Simulation summary

[DFT (PBEsol)] Zr₂Si₅C₄Ge₃ (R3m), under 1 GPa: density of states within about 0.4 eV of the Fermi level = 0.334 states/eV per atom
[HSE06+D3(BJ)] TaMo3Se6Te2 (P-6m2): density of states within about 0.4 eV of the Fermi level = 0.215 states/eV per atom